Simulation summary

GaIn₉PbSn [Pmm2] was studied in PBEsol (remark: doubtful: the k-mesh, or the interpolation on it, may be too coarse), where its average DOS within approximately ±0.4 eV of the Fermi level equals 0.408 states/eV per atom. The (11-20) surface of AuGeLa [P-6m2] (11.0 Å thick film) was studied in HSE06, where its E_vac − EF equals 3.72 eV. Within rVV10, a 2D sheet of S₂Sb₄SeTe₃ [Cm] (2L) (remark: doubtful) is found to have an ionization energy of 6.07 eV. The neutral Tl_Sn defect in thallium tin trichloride (TlSnCl₃) [R-3] (30 atoms per supercell) was studied in r2SCAN, where its calculated largest eigenvalue gap in the neighborhood of the Fermi level equals 1.525 eV and its calculated electronic gap between occupied and empty levels equals 0.193 eV.